DFT results

formula  space group  case  functional  remark  result
a-In–Ga–Zn–O with cation ratio In:Ga:Zn = 2:1:2  -  O atom (bonded to 1 In and 3 Zn; 3.88 Å from the defect) at interstitial H (charge +1; as a hydroxyl; nearest metals Ga at 2.3 Å, Ga at 2.5 Å, Zn at 2.7 Å, Ga at 3.3 Å and In at 3.3 Å)  HSE06 on r2SCAN geometries  such values missed their lab check; a learned potential made the glass; includes a lasting rearrangement of the glass  ¹⁷O quadrupolar coupling constant C_Q -1.69 MHz
single N-for-O substitution in an amorphous oxide with cation composition In:Ga:Zn = 1:2:1  -  O site originally coordinated by Ga (1.85 Å), Zn (1.94 Å) and In (2.27 Å)  r2SCAN  a learned potential made the glass; not checked against measurements, and a related check on crystals missed; a single hole may be bound too weakly; one site in one model  donor ionization energy (+/0) 1.42 eV; trap depth Ec − Et (0/−) 0.29 eV; trap level Et − Ev (+/0) 0.21 eV; acceptor ionization energy (0/−) 1.35 eV
aqueous cleavage of the Si-N bond of Si(SiH3)(NH2)2-NHSiH3 (a cluster model of silicon-rich nitride) by water (helped by H3PO4)  -  1 M etchant, 3 more waters treated explicitly, associative channel  ωB97M-V/SMD//B3LYP-D4  this method missed its lab check; probably overstates the barrier, as another protonated group would leave first; ωB97M-V's Si-N barriers are far below those from measured etch rates  maximum Gibbs energy rise from the reactants or any on- or off-path minimum to a later transition state at 25 °C 62.1 kJ mol⁻¹; base-10 logarithm of the per-bond Eyring rate in s⁻¹ at 25 °C and an etchant concentration of 1 mol L⁻¹ 1.9
gas-phase dissociative ionization e⁻ + HfCl4(thf) → HfCl3(thf)⁺ + Cl + 2 e⁻  -  thf: tetrahydrofuran  ωB97M-V//ωB97X-D3(BJ)  not checked against measurements  thermochemical threshold Eth(0 K) 10.53 eV
amorphous Al2O3 with 7.2 OH per nm²  -  MoOCl4 adsorbed on a full inhibitor layer of bis(dimethylamino)dimethylsilane (bound by SiMe2(NMe2)2 + H* → SiC4H12N* + C2H7N; 1.8 per nm²), 1.11 nm² cell, gas at 10 Pa  transition-state theory on rev-vdW-DF2//r2SCAN+rVV10  not checked against measurements; one patch of a glass that a learned potential made; the slab has a lower form; with estimated vibrations  log10 of the equilibrium fractional coverage of the molecular (non-dissociated) precursor state at 400 °C, ignoring its reactions -8.5
zinc- and tin-codoped wurtzite GaN, with 16.7% and 16.7% of cation sites occupied, respectively  -  stress-free, Ga32Zn8Sn8N48 SQS supercell, one configuration  HSE06  not checked against measurements  longitudinal wave velocity along the c axis at constant electric displacement 7.44 km s⁻¹
Ti3Ni4  R-3  r2SCAN structure  LAK + Boltzmann transport with a constant mean free path  not checked against measurements  three-axis average of the transverse orbital MR at a field-mean free path product of 100 T nm 3.0 %; three-axis average of the transverse orbital MR at a field-mean free path product of 1000 T nm 64 %; three-axis-averaged longitudinal orbital magnetoresistance at Bλ = 100 T·nm 1.8 %; three-axis-averaged longitudinal orbital magnetoresistance at Bλ = 1000 T·nm 33 %
the reaction CH3CH(CH2)CH3* → CH3C(CH2)CH3* + H* on Al/Co-terminated CoAl(110)  -  -  optB88-vdW//rev-vdW-DF2  the same calculation in rev-vdW-DF2 missed its lab check  transition-state energy relative to the adsorbed reactant 0.26 eV
CH3CH2CH3 adsorbed on Al/Rh-terminated RhAl(110)  -  -  detailed balance with unit sticking on optB88-vdW//rev-vdW-DF2  the same calculation in rev-vdW-DF2 missed its lab check on binding energies  log10 k_des (s⁻¹) at 200 °C 11.0; log10 k_des (s⁻¹) at 300 °C 11.6; log10 k_des (s⁻¹) at 400 °C 12.1
AsH3 on hydroxylated monoclinic HfO2(-111) with 2.3 terminal and 2.3 bridging OH per nm²  -  molecular adsorption, coverage 0.76 nm⁻²  r2SCAN+rVV10  not checked against measurements  electronic adsorption energy ΔE_ads, exothermic negative -0.68 eV
V_O defect in amorphous In-Ga-Zn oxide, In/Ga/Zn = 2/1/3  -  N = 162 atoms, sample 1, EF − E_CBM = 0, with respect to ½O2  HSE06 (relaxed in HSE06)  a learned potential made the glass; not checked against measurements; corrected for the glass's own relaxation  sum of the lowest formation energy and the long-range migration barrier, charge +2 2.74 eV
C2H4* → 2 CH2* on Al-terminated Al3Ti(110)  -  -  rev-vdW-DF2  -  C–C separation in the transition state of the bond undergoing scission 2.25 Å; magnitude of the imaginary frequency at the transition state in the rigid-slab approximation 408 cm⁻¹; net Bader charge on the adsorbate in the activated complex -1.90 e; ΔE_ZPE‡ for the forward reaction -0.09 eV
SiH3(NMe2) adsorbed on Mo(110), with half a layer of O in threefold hollows (2×1)  -  coverage 0.89 per nm², reacted: split into SiC2H8N (on Mo and O) and H (on Mo), 1 Si-H bond opened  r2SCAN+rVV10  not checked against measurements; other products may be lower  E_ads for reactive adsorption from the gas phase (negative if exothermic) -2.04 eV
Ge-Si bond oxidation by H2O2 + NH3 in water (SiGe, cluster model GeH2(SiH3)-SiH3)  -  3 further explicit waters, etchant at 1 mol/L, its parts already together, an alternative to the lowest path found, multistep oxidation  r2SCAN-D4/SMD//B3LYP-D4  this method missed its lab check; ωB97M-V's barriers for Ge and SiGe are far above those from measured etch rates  Δ‡G at 25 °C (greatest increase from the reactants or any preceding local minimum) 52.9 kJ mol⁻¹
gas-phase reaction Cr(CO)5(SMe2) → Cr(CO)4(SMe2) + CO  -  -  PBE0-D3(BJ)  this method missed its lab check  bond dissociation enthalpy (BDE) at 298 K 164.3 kJ mol⁻¹; ΔS_rxn at 298 K and 1 bar 162 J/(mol K)
single-layer Ga2S3 with an α-In2Se3-type structure  -  biaxial strain: -1%, starting geometry for relaxation: polar, metal coordination: 4 (bottom), 6 (top)  r2SCAN  not checked against measurements  in-plane lattice parameter a 3.572 Å; geometric thickness (between the outermost planes of atomic centers) 5.94 Å; height of the middle anion above the metals' mean 0.319 Å; out-of-plane 2D polarization (positive upward) -14.23 pC/m; V(top vacuum) − V(bottom vacuum) -1.607 V; mean in-plane 2D stress (positive if tensile) -1.66 N/m
Al7BN8  Cm  W on Al's site, an ordered alloy, on the 4b site with 4 N neighbours at a mean 1.90 Å, with the pure elements as reservoirs  HSE06  a hybrid suits this metal reservoir poorly; not checked against measurements  defect formation enthalpy with the Fermi energy at midgap 4.77 eV; energetically most favorable charge state, Fermi level halfway between VBM and CBM 2 e; formation energy at the VBM for charge state +3 -2.41 eV; formation energy at the VBM for charge state +2 -0.29 eV; formation energy at the VBM for charge state +1 2.35 eV; formation energy at the VBM for charge state 0 5.79 eV
the third intermediate in the aqueous cleavage of the Ge-O bond of Ge(OH)2F-OSiH3 (a cluster model of SiGe's oxide) by HF with H3O⁺  -  3 further explicit waters, etchant at 1 mol/L, its parts already together, associative path; at this point: adduct  B3LYP-D4/C-PCM  -  length of the Ge–O bond to the leaving group 1.798 Å
B1 N1  #216  Fe_B at the ISF on the (111) plane, charge state 0  r2SCAN  -  Bader charge of Fe at the site nearest the fault plane 1.27 e; dNN(Fe), site closest to fault plane 1.779 Å; iron Bader net charge away from the fault (bulk-like site) 1.50 e; nearest-neighbor distance of Fe far from the fault 1.808 Å; defect relaxation volume away from the fault, in the bulk-like region 10.2 Å³
Hf1 O4 Si1  #141  nitrogen substituting for oxygen (N_O), charge 0, spin 1/2, about Cs symmetry, nucleus: N with 1 Si at 1.71 Å and 2 Hf at 2.16 to 2.27 Å, part of the defect and with the most spin  PBEsol on HSE06 geometries  -  isotropic hyperfine parameter A_iso of ¹⁴N 16.4 MHz; axial part b of the ¹⁴N hyperfine interaction (A∥ = a_iso + 2b) 34.8 MHz; e²Qq/h (¹⁴N) 5.59 MHz; atomic spin population (Voronoi partitioning) 0.784 electrons
pair of neutral O and Fe atoms in vacuum  -  unrestricted formalism, lowest electronic state obtained  scalar-relativistic Hartree-Fock  unlike r2SCAN's  Nα − Nβ at R = 0.45 Å 4; Nα − Nβ at R = 0.9 Å 2; Nα − Nβ at R = 1 Å 4
gas-phase dissociative ionization e⁻ + MoCl5(SMe) → MoCl4(SMe) + Cl⁺ + 2 e⁻  -  -  B2GP-PLYP-D3(BJ)//ωB97X-D3(BJ)  not checked against measurements  thermochemical threshold Eth(0 K) 13.93 eV
dissociative attachment process e + MoCl2(CO)2 → Cl + MoCl(CO)2⁻ in the gas phase  -  -  PBE0-D3(BJ)//ωB97X-D3(BJ)  not checked against measurements  thermochemical threshold Eth(0 K) 1.57 eV
Y,F-codoped polar orthorhombic Hf0.5Zr0.5O2 (Pca2₁) with Y on 6.25% of cation sites and F on 3.12% of anion sites  -  stress-free, Hf15Zr15Y2O62F2 SQS supercell, one configuration  r2SCAN  not checked against measurements  unit-cell edge length a 5.284 Å; b-axis lattice constant 5.069 Å; unit-cell parameter c 5.104 Å
clean Ru(0001) surface  -  reaction Ru(tmm)(CO)3 → C7H5O3Ru* + H* (by C-H scission; Ru(tmm)(CO)3 = tricarbonyl(trimethylenemethane)ruthenium) at a full inhibitor layer of pivalic acid (bound by tBuCOOH → C5H9O2* + ½ H2; 3.8 per nm²), less one molecule per cell,, 1.57 nm² periodic slab model  optB88-vdW//r2SCAN+rVV10  not checked against measurements; the inhibitors move aside, over an unknown barrier  ΔE, separated reactants → adsorbed products -0.56 eV
cleavage of the OsOCl2–Cl bond in gas-phase OsOCl3  -  -  B2GP-PLYP-D3(BJ)//ωB97X-D3(BJ)  not checked against measurements  bond dissociation energy (BDE) at 0 K 2.54 eV
Cu  #225  copper self-interstitial (Cu_i), near-⟨100⟩ Cu-Cu split interstitial on the Cu site  r2SCAN + dilute-defect thermodynamics with r2SCAN vibrations  not checked against measurements  log10 of the equilibrium defect concentration per lattice site at 400 °C -20.2
La substituting for Hf in a TiN(001)/monoclinic HfO2(010)/TiN(001) stack carrying 3.7 extra O atoms per nm²  -  in the m-HfO2 dielectric, 10.8 Å from the terminating plane of the electrode at interface 2, first shell of 7 O, density per area 9.4×10¹³ cm⁻²  LAK  one site in one model  charge state q(EF = EF,electrode) -1 e; defect-to-electrode electron transfer (Bader charge analysis) -0.43; Bader charge on La 2.17 e
Al1 Ru1  #221  Ni_Ru at the (112) APB, shift vector 1/2[11-1], laterally offset from the ideal fault structure  r2SCAN  -  Bader charge of Ni at the site nearest the fault plane -0.84 e; dNN(Ni), site closest to fault plane 2.497 Å; nickel Bader net charge away from the fault (bulk-like site) -1.06 e; nearest-neighbor distance of Ni far from the fault 2.586 Å; defect relaxation volume away from the fault, in the bulk-like region -2.6 Å³
alpha-quartz SiO2  #154  lead substituting for silicon (Pb_Si), lowest-energy structure taken separately for each charge  HSE06  the supercell may bias an open shell's anisotropy; not checked against measurements  ε(0/-1) − E_VBM at ΔV/V = -1.5% (hydrostatic) 4.668 eV; ε(0/-1) − E_VBM at ΔV/V = +1.5% (hydrostatic) 4.574 eV; defect level E(0/-1) − Ev, (001) biaxial strain of -2% 4.730 eV; thermodynamic transition level (0/-1) relative to the valence band maximum, uniaxial stress along [100] giving -1% strain, energetically preferred orientation 4.636 eV; thermodynamic transition level (0/-1) relative to the valence band maximum, uniaxial stress along [100] giving +1% strain, energetically preferred orientation 4.567 eV
beta-Si3N4  #176  complex formed by carbon substituting for silicon and oxygen substituting for nitrogen (C_Si–O_N), charge +1, Cs symmetry, atom: the defect's O, with 2 Si as neighbours  r2SCAN  -  largest eigenvalue of the on-site force-constant matrix (all other atoms held fixed) 45.2 eV/Å²; second-largest eigenvalue of the single-atom Hessian (all other atoms frozen) 16.4 eV/Å²; on-site IFC (softest axis, other atoms fixed) 7.81 eV/Å²
Σ19 (532)[-111] symmetric tilt grain boundary in rock-salt TiN  -  -  r2SCAN  -  distance from the centre of the largest interstitial void to the nearest atomic nucleus 1.99 Å